Calculated properties

Crystal, System, Method, Remark, Initial-state oxygen 1s core-electron binding energy minus its mean value in the film without defects [eV], Initial-state oxygen 1s core-electron binding energy minus that of the same atom without the defect [eV]
amorphous InGaZnO4 of low density (5.53 g/cm³), "O atom (bonded to 2 Ga and 1 Zn; 2.94 Å from the defect) at interstitial H (charge -1; as a hydroxyl; nearest metals Zn at 2.4 Å, Zn at 2.4 Å, Ga at 2.5 Å, In at 2.9 Å and Ga at 2.9 Å)", r2SCAN, "not checked against measurements; a learned potential made the glass; metals trap two of the electrons, and in HSE06 such forms are almost never as stable as charge +1; includes a lasting rearrangement of the glass; without the cell's charged background, about 0.2 eV higher per unit of positive charge; with the core hole its sign may differ", 0.05, 0.06